## silicon carbide (P6_3mc), C vacancy in the core of the C-core 90° partial of Shockley type on the basal plane, 4H polytype, Burgers vector 1/3⟨1-100⟩, line along ⟨11-20⟩, glide plane (0001), core structure: glide set, with the single-period reconstruction, one defect per 12.3 Å of line
HSE06 on r²SCAN geometries results
remark: not checked against measurements
transition level above the bulk valence band (-1/-2, in the bulk): 2.74 eV

## amorphous In-Ga oxide (In:Ga = 1:1), O atom (bonded to 3 In and 1 Ga; to 2 In and 2 Ga without the defect; 4.00 Å from the defect) at an O vacancy with one H 3.2 Å away (charge -1; as H on metal; the missing O was bonded to 1 In and 2 Ga; the metals nearest to the vacant site are In at 1.7 Å, Ga at 1.7 Å, Ga at 2.2 Å, Ga at 2.6 Å and Ga at 3.5 Å)
r2SCAN meta-GGA results
remark: such values missed their lab check; a learned potential made the glass; metals trap two of the electrons, and in HSE06 such forms are almost never as stable as charge +1; includes a lasting rearrangement of the glass
quadrupole coupling C_Q of ¹⁷O: 1.99 MHz
field-gradient asymmetry η: 0.70

## adsorbed Ru atom on O-covered Ru(10-15) (O coverage 13.3 nm⁻²), 1.35 nm² cell
RPBE//rev-vdW-DF2 results
remark: the same calculation in rev-vdW-DF2 missed its lab check on clean surfaces; the layer rearranges into a higher form than its reference, and a lower one may exist; the search may have missed a lower arrangement of the layer
formation energy (against Ru(s)): 0.66 eV
change in adsorption energy from the clean surface (positive if weaker): 0.30 eV

## Zn-substituted 4H-SiC (P63mc, dopant concentration 7.6×10²⁰ cm⁻³, 1.56% of Si positions), periodic array of neutral dopants, site beside 4 C (hexagonal), at the undoped r2SCAN lattice, site symmetry 3m, no spin-orbit coupling
HSE06 on r²SCAN geometries results
remark: not checked against measurements; another form is close in energy, and other methods may prefer it
shift on doping of the lowest level into which the conduction band edge splits (minority spin): 0.052 eV
spectral weight of the lowest level into which the conduction band edge splits (minority spin): 85 %
shift on doping of the second-lowest level into which the conduction band edge splits (minority spin): 0.222 eV
spectral weight of the second-lowest level into which the conduction band edge splits (minority spin): 8 %